With r2SCAN+rVV10, we obtain for Rb3(OH)3·2H2O (Cm, no. 8) a ΔE_f of -1.33 eV/atom.
With r2SCAN, we obtain for OsCoU2 (C2, no. 5) (without spin polarization) a ΔE_f of -0.10 eV/atom.
With r2SCAN+rVV10, we obtain for CuCsO2 (Cmcm, no. 63) a G of 13 GPa and a modulus of elasticity of 35 GPa.
Calculations on Fe13La2Si4 (R3m, no. 160) with PBE yield a crystallographic density D_x of 7.20 g/cm3, a formation energy with respect to competing phases of 72 meV/atom, an E_coh per atom of 5.01 eV/atom and a D(E_F) of 0.77 per eV per atom.
With r2SCAN+rVV10, we obtain for MnTb7I12 (R-3, no. 148) (remark: 4f levels left out) a calculated direct band gap of 0.32 eV.
With PBE, we obtain for In2ZrF6 (P-3m1) a volume of 24.8 A^3/atom.
With r2SCAN, we obtain for Fe2NiSi2 (C2/m) a crystallographic density D_x of 6.94 g/cm3, a formation energy with respect to competing phases of 60 meV/atom, an E_coh per atom of 4.95 eV/atom and a D(E_F) of 0.37 per eV per atom.
Calculations on Mg2U2N5 (Cmmm) with PBE yield a ΔE_f of -1.01 eV/atom.
Calculations on OsRe5C2 (P-3m1, no. 164) with r2SCAN yield a bulk elastic modulus of 415 GPa.
With r2SCAN, we obtain for La2MgAg4In (P4/mmm) a ΔE_f of -0.32 eV/atom.
Calculations on Co2Ti3Si3 (Cmcm, no. 63) with PBE yield a total magnetic moment per atom of 0.00 μB/atom.
With r2SCAN+rVV10, we obtain for VSr2O3Cl (P4/nmm, no. 129) a crystallographic density D_x of 4.75 g/cm3, a formation energy with respect to competing phases of -11 meV/atom, an E_coh per atom of 5.65 eV/atom and a D(E_F) of 0.35 per eV per atom.
Calculations on Ca2SiB2O7 (P2_1, no. 4) with HSE06 yield a ΔE_f of -2.92 eV/atom.
Calculations on ZnK2O2 (Ibam, no. 72) with r2SCAN yield a calculated direct band gap of 2.67 eV.
With r2SCAN+rVV10, we obtain for ordered Mg0.75Zn0.25Se (P-43m, no. 215) a crystallographic density D_x of 3.75 g/cm3, a formation energy with respect to competing phases of 31 meV/atom and an E_coh per atom of 3.52 eV/atom.
With r2SCAN, we obtain for YbNi2H6 (C2/m) a ΔE_f of -0.33 eV/atom.
Calculations on CoPO4 (Cc) with r2SCAN+U yield a total magnetic moment per atom of 0.00 μB/atom.
Calculations on AgLi4O3 (P-4m2, no. 115) with r2SCAN yield a total magnetic moment per atom of 0.00 μB/atom.
With G0W0 with the Wannier-Mott model (from r2SCAN), we obtain for rhombohedral CsGeCl3 a lowest direct exciton energy (G0W0+BSE) of 3.23 eV.
With r2SCAN, we obtain for Ga11Hg7Ge7P25 (P1, no. 1) a formation energy with respect to competing phases of 17 meV/atom and an E_coh per atom of 3.15 eV/atom.
Calculations on Hf2As4O13F2 (C2) with an optimally tuned hybrid (PBE-based, with a spin-orbit correction) yield a calculated E_g,dir − E_g,fund (OT hybrid functional) of 0.00 eV.
Calculations on GaAuTe2 (I-42d, no. 122) with HSE06 yield an E_g (HSE06) of 0.28 eV.
Calculations on TiMnO4 (Cmmm, no. 65) with r2SCAN+rVV10 yield a total magnetic moment per atom of 0.00 μB/atom.
Calculations on Bi6Mn2Sr9O2 (P4mm, no. 99) with r2SCAN yield a crystallographic density D_x of 5.93 g/cm3, a formation energy with respect to competing phases of 58 meV/atom, an E_coh per atom of 3.54 eV/atom and a D(E_F) of 0.11 per eV per atom.
Calculations on Co2LiO3 (C2/m, no. 12) with r2SCAN+U yield a volume of 8.6 A^3/atom.
With r2SCAN+rVV10, we obtain for TaTlS3 (P6_3mc, no. 186) a total magnetic moment per atom of 0.00 μB/atom.
Calculations on FeO2H (Pnnm) with PBE yield a crystallographic density D_x of 4.58 g/cm3, a formation energy with respect to competing phases of 85 meV/atom, an E_coh per atom of 4.46 eV/atom and a D(E_F) of 0.05 per eV per atom. In experiments on FeO2H (goethite (α), Pnma), the density is 4.28 g/cm³.
Calculations on InSb-I with PBE yield a crystallographic density D_x of 5.38 g/cm3, a formation energy with respect to competing phases of -126 meV/atom, an E_coh per atom of 2.63 eV/atom and a D(E_F) of 0.00 per eV per atom. Experimentally, it has a density of 5.8 g/cm³ (zincblende, 300 K) and a cohesive energy of 523 kJ/mol, or 2.71 eV per atom (298 K, enthalpy of atomization at 25 C).
With r2SCAN+rVV10, we obtain for Mn3O4(OH)4 (P1) a calculated direct band gap of 1.42 eV.
Calculations on MoLi2F5 (C2/m, no. 12) with r2SCAN+U yield a ΔE_f of -2.91 eV/atom.
Calculations on Cr3GeN (P-42_1m, no. 113) with r2SCAN yield a calculated bandgap energy of 0.00 eV.
Calculations on Cs2Ni3Se4 (Fmmm) with HSE06 yield a calculated bandgap energy of 1.95 eV.